First-principles data

When SrPtIn$_{2}$ in Cmcm (r2SCAN-relaxed structure, a < c < b) is calculated with HSE06 + Boltzmann transport with a constant mean free path (remark: the same calculation in r2SCAN missed its lab check), the ordinary weak-field Hall coefficient at 295 K (negative if electron-like) (field along a) is -4.31 ×10⁻¹⁰ m³/C, the ordinary weak-field Hall coefficient at 295 K (negative if electron-like) (field along b) is 2.36 ×10⁻¹⁰ m³/C, the ordinary weak-field Hall coefficient at 295 K (negative if electron-like) (field along c) is -1.51 ×10⁻¹⁰ m³/C and the ordinary weak-field Hall coefficient at 295 K (negative if electron-like) (averaged over directions) is -1.15 ×10⁻¹⁰ m³/C.
When the fourth intermediate in the aqueous cleavage of the Si-N bond of Si(NH2)3-N(SiH3)2 (a cluster model of silicon nitride) by water (helped by H3PO4) (3 further explicit waters, etchant at 1 mol/L, associative path; at this point: adduct) is calculated with B3LYP-D4/C-PCM, the Si-N distance (bond to the leaving group) is 1.815 Å.
We ran optB88-vdW//rev-vdW-DF2 on the CH$_{3}$CH$_{2}$OH + F → CH$_{3}$CH$_{2}$O + HF reaction with all species adsorbed on Rh(111) (remark: not checked against measurements) and found that its reaction energy (each species adsorbed separately) is 0.01 eV.
We ran transition-state theory on optB88-vdW//r2SCAN+rVV10 on the reaction MoO2Cl2 → MoO2Cl* + Cl* at a full inhibitor layer of aniline (bound by aniline → C6H6N* + H*; 4.5 per nm²) on bare C54-TiSi2(001) (1.57 nm² cell, gas at 10 Pa) (remark: not checked against measurements; from a constrained structure, not a true saddle; other bonds change too; the slab has a lower form; the top may be a constrained point on the way into the layer; with estimated vibrations) and found that its log10 of the reverse rate constant in s⁻¹ (400 °C) is 4.6.
We ran RPBE on rescaled r2SCAN geometries on the C-C pair (interstitial C) in Ir in Fm$\bar{3}$m (pair at 2.85 Å in a cell of 108 lattice sites, bridged by 2 host atoms, 6 Ir in the first shell of each C) (remark: not checked against measurements) and found that its binding energy (positive if they attract) is -0.210 eV.
When gaseous TaCl3(OH)⁻ (singlet, anion of: trichloro(hydroxo)tantalum) is calculated with B2GP-PLYP-D3(BJ)//ωB97X-D3(BJ), the electronic energy of the triplet relative to the singlet is 0.17 eV.
When substitutional Cd on the Al site (Cd$_\text{Al}$) in wurtzite AlN in P6$_{3}$mc is calculated with DD-RSH-CAM (remark: this method missed its lab check on levels), the emission width at 300 K (electron capture at charge 0) is 0.59 eV.
When one Ag atom on free-standing monolayer 1T-HfS2 with two S vacancies, one in each face and as close as they can be is calculated with rev-vdW-DF2 on r2SCAN+rVV10 geometries (remark: the same calculation in r2SCAN+rVV10 missed its lab check), the binding energy (at its deepest site, against the free atom, positive if bound) is 2.93 eV, the energy relative to the free atom (at the transition state for passing through) is -1.40 eV, the energy relative to an adatom on the pristine sheet (at its deepest site) is -1.66 eV and the energy relative to an adatom on the pristine sheet (at the transition state for passing through) is -0.13 eV.
When an O atom (bonded to 3 In and 1 Ga; 2.61 Å from the defect) at an O vacancy holding one H (charge +1; as H on metal; the missing O was bonded to 2 In, 1 Ga and 1 Zn; nearest metals In at 2.1 Å, Zn at 2.2 Å, In at 2.2 Å, Ga at 2.5 Å and Zn at 3.0 Å) in a-In–Ga–Zn–O with cation ratio In:Ga:Zn = 2:1:1 is calculated with DFT (r2SCAN) (remark: such values missed their lab check; a learned potential made the glass; the sign means little, as η is near 1), the quadrupole coupling C_Q of ¹⁷O is 1.10 MHz and the field-gradient asymmetry η is 0.97.
We ran DFT-PBEsol on t-phase HfO$_{2}$ (space group P42/nmc) with 6.25 cation% Sn (in-plane lattice fixed to the polar phase's (001) plane at -2% biaxial strain, most stable orientation of this phase, one Hf$_{30}$Sn$_{2}$O$_{64}$ special quasirandom structure) (remark: not checked against measurements; the tetragonal cell is distorted, and is tetragonal only on average) and found that its shortest edge of the pseudocubic cell is 4.917 Å, its middle edge of the pseudocubic cell is 5.129 Å and its longest edge of the pseudocubic cell is 5.249 Å.
When interstitial La in amorphous Ta$_{2}$O$_{5}$ (E$_{F}$ = (E$_{VBM}$ + E$_{CBM}$)/2) is calculated with DFT (r2SCAN) (remark: not checked against measurements; a learned potential made the glass), the most stable charge state is 3 e.
When a perovskite cell of 8 SrTiO$_{3}$ units with 7 of its titanium atoms replaced by zirconium (one special quasirandom structure, stress-free) is calculated with HSE06 on r2SCAN+rVV10 geometries (remark: not checked against measurements), the energy relative to 0.125 perovskite SrTiO3 + 0.875 perovskite SrZrO3 is 43.3 meV per formula unit.
When the reaction [C4H10O3P]H* + Hf(MeCp)2Me(OMe) → [C4H10O3P]Hf(MeCp)2(OMe)* + CH4 (Hf(MeCp)2Me(OMe) = methoxo(methyl)bis(methylcyclopentadienyl)hafnium) at a full inhibitor layer of butylphosphonic acid (bound by BuPO3H2 → PC4H10O3* + ½ H2; 5.7 per nm²), less one molecule per cell, on bare Ru(0001) (1.57 nm² cell) is calculated with r2SCAN+rVV10 (remark: not checked against measurements; from a constrained structure, not a true saddle; the reference layer relaxed to a lower form), the transition-state energy (relative to the separated reactants) is 3.35 eV and the activation barrier (from the adsorbed state) is 4.10 eV.
We ran PBEsol (partly with r2SCAN force constants) + T-matrix and Boltzmann transport on substitutional F on the O site (F$_\text{O}$) in zincite (ZnO) (defect charge +1, concentration 1e20 cm⁻³, carrier-phonon scattering not included) (remark: the same calculation in r2SCAN missed its lab check on dopants that give free carriers; the defect's scattering is probably a little low) and found that its lattice thermal conductivity at 300 K (perpendicular to c) is 38.0 W/(m K) and its lattice thermal conductivity at 300 K (along c) is 40.5 W/(m K).
We ran RPBE on r2SCAN geometries on amorphous TaN with one Ta atom replaced by Pt (arithmetic mean over sites) (remark: not checked against measurements; a learned potential made the glass; some hops differ from the host atom's; some hops don't start from their lowest state; sites were chosen for an easy hop of the host's atom) and found that its binding energy to a neighbouring Ta vacancy (positive if they attract) is 0.36 eV and its activation energy of the vacancy hop relative to Ta's own (barrier difference less binding) is -1.18 eV.
When the reaction Hf-N + HF → Hf-F + H-N of one molecule with one Hf-N bond in vitreous Hf$_{2}$Si$_{2}$O$_{5}$N$_{2}$ (at one 2.22 Å bond picked as typical, with the attacked Hf bonded to 3 O and 4 N, and the leaving N to 4 Hf at angles of 94°, 112° and 113° to the bond, in the product) is calculated with r2SCAN+rVV10 (remark: a learned potential made the glass; other bonds change too; the molecule splits at another bond first; the attacked bond doesn't fully break), the distance from the attacked Hf to the leaving N is 2.30 Å, the distance from the attacked Hf to the molecule's F is 2.26 Å, the distance from the molecule's F to the transferred H is 3.05 Å and the distance from the leaving N to the transferred H is 1.05 Å.